compound; space group; functional; mean electron mass [m_e]
BiAlCl₆; P2₁/c; r²SCAN+rVV10; 4.20
RbMoBr₃Cl₃; Cm; r²SCAN+U+rVV10; 1.80
Zn₃MnO₄; Pmn2₁; r²SCAN+U; 0.17
LiCu₂SbS₄; I4̄2m; r2SCAN; 0.21
K3USn2S6; C2/m; r²SCAN+rVV10; 13.00
ZrP₂Se₇; Fddd; r²SCAN+rVV10; 1.40
SrBi₂O₆; P3̄1m; r2SCAN; 0.44
CsFe(SeO₃)(SeO₄); R32; r²SCAN+U; 11.00
CsPaOSe₂; P2₁/m; r²SCAN+rVV10; 43.00
PbHfGe₂O₇; C2; r2SCAN; 1.60
BaSc(BO3)2; C2/c; r2SCAN; 2.40
SrMnCl4; I41/amd; r²SCAN+U+rVV10; 1.50
BaVWO6; C2; r²SCAN+U; 5.90
RbSrSbS₄; P2₁/m; r²SCAN+rVV10; 0.82
ordered Ga₀.₂₅Al₀.₇₅N; Pm; r2SCAN; 0.29
NaInF4; P31; r2SCAN; 0.53